First-principles data

At the HSE06-D3(BJ)//r²SCAN+rVV10 level, the reaction O-H* + LaCp3 → O-La(C5H5)2* + CpH (LaCp3 = tris(cyclopentadienyl)lanthanum) at a full inhibitor layer of aniline (bound by aniline + OH* → C6H6N* + H2O; 4.2 per nm²) on amorphous HfO$_{2}$ with 6.7 OH per 100 Å² of surface (1.19 nm² cell) (remark: not checked against measurements; a surface atom is drawn up, over an unknown barrier; one patch of a glass that a learned potential made) shows a reaction energy (from the separated reactants to the adsorbed products) of 1.26 eV and a reaction energy (from the separated reactants to the separated products) of 1.80 eV.